Simulation summary

* Fe5Co4Ni (space group P4/mmm), Cu incorporated on the Fe sublattice (next to 8 Co), 20% Cu: PBE+D2 density of states within about 0.4 eV of the Fermi level 0.794 states/eV per atom, spin polarisation near the Fermi level -57.90 %, net spin moment of the cell 18.1 μB, largest spin moment on one atom 2.745 μB
* cuprite cuprous oxide (111), 10.0 Å film: DFT-PBEsol (remark: doubtful: it includes the strain energy of another functional's geometry) surface energy 0.93 J/m²
* Bi3SbTe6 (space group Pm), sheet, 2 layers: PBE+D3(BJ) (remark: doubtful) ionization potential 4.91 eV
* NaNdS2 (space group R-3m): DFT-PBE net moment 0.75 μB per atom